First-principles data

Calculations on Na3OCl(100) on CaCd2P2(0001) with r²SCAN+rVV10 yield a work of interfacial separation of 0.81 J/m^2, a minimum atom–atom distance between film and substrate of 2.29 angstrom and a dipole-induced potential shift at the interface of -1.59 eV.
With r²SCAN+rVV10, we obtain for nickel monoboride (110) on calcium molybdate (001) (remark: this method failed a lab check: work of separation) a work of interfacial separation of 0.79 J/m^2.
Calculations on LiTl(110) on zinc tin arsenide (110) with r²SCAN+rVV10 (remark: this method failed a lab check: work of separation) yield a work of interfacial separation of 1.10 J/m^2.
Calculations on R-3m As(0001) on I-42d AgGaS2(110) with r²SCAN+rVV10 (remark: this method failed a lab check: work of separation) yield a work of interfacial separation of 0.28 J/m^2.
With r²SCAN+rVV10, we obtain for indium monoselenide (0001) (P-6m2) on calcium metaantimonate (10-11) a work of interfacial separation of 0.29 J/m^2, a minimum atom–atom distance between film and substrate of 2.82 angstrom and a dipole-induced potential shift at the interface of -0.50 eV.
Calculations on TmTl(100) on erbium arsenide (100) with r²SCAN+rVV10 yield a work of interfacial separation of 1.97 J/m^2, a minimum atom–atom distance between film and substrate of 2.75 angstrom and a V_CPD of -0.60 eV.
With r²SCAN+rVV10, we obtain for palladium diarsenide (110) on boron arsenide (110) (remark: this method failed a lab check: work of separation) a work of interfacial separation of 1.65 J/m^2.
With r²SCAN+rVV10, we obtain for lithium phosphate (100) on barium zincate (0001) a work of interfacial separation of 1.37 J/m^2, a minimum atom–atom distance between film and substrate of 1.95 angstrom and a dipole-induced potential shift at the interface of 0.11 eV.